Computed values

Formula & Case & Theory & Remark & Result \\
\hline
freestanding (001)-oriented Hf$_{0.5}$Zr$_{0.5}$O$_2$ thin film 8 cation layers thick, cut from the ferroelectric orthorhombic Pca2_1 phase & polar axis c, Hf and Zr in alternate planes, 1×2 cell, with 1 × (O²⁻ added on the positive face and O²⁻ taken off on the negative face) per 53 Å² cell & one-shot HSE06 on r2SCAN+rVV10 orbitals and geometries & not checked against measurements; rough, as the bare film leaves this phase & energy change from the bare film (per pair of charges put on the faces, negative if favorable) 2.421 eV \\
a free-standing (011) film of 8 cation layers cut from polar orthorhombic (Pca21) HfO2 & polar axis c, 1×2 cell, with 1 × (F⁻ added on the positive face and O replaced by F on the negative face) per 74 Å² cell & r2SCAN on r2SCAN+rVV10 geometries & not checked against measurements; includes the effect of the field from its faces' net charge; rough, as the bare film leaves this phase & energy change from the bare film (per pair of charges put on the faces, taking up HF and giving off H2O, negative if favorable) -1.135 eV \\
free-standing ZrO$_2$ slab (parent phase: tetragonal P42/nmc, orientation: (100), cation layers: 8) & indexed on a 3.6 × 3.6 × 5.2 Å cell, with 1 H2O taken up on each face per 37 Å² cell & r2SCAN on r2SCAN+rVV10 geometries & the same calculation in r2SCAN+rVV10 missed its lab check; it may have no barrier to the lower form; rough, as the bare film leaves this phase; only metastable & energy change from the bare film (per H2O taken up, negative if favorable) -1.304 eV \\